Calculated properties

Calculations on As substituting for S (site 6 of 6) in TaSn4S6Se4 in P3m1 (1 in 18) with r2SCAN+D3(BJ) yield an a of 3.671 Å, a c-axis lattice parameter of 30.18 Å, an avg. dopant–NN distance (3 neighbors) of 2.665 Å and a ΔV<sub>atom</sub>/V<sub>atom</sub> of -0.105 %. Calculations on a neutral gallium-on-phosphorus antisite defect (GaP) in ordered Ga<sub>0.5</sub>Al<sub>0.5</sub>P<sub>0.5</sub>Sb<sub>0.5</sub> in P2/m (32-atom cell) with optB88-vdW (remark: doubtful) yield a total spin magnetic moment of the cell of 0.184 μ_B and a maximum atom-resolved spin moment of 0.020 μ_B.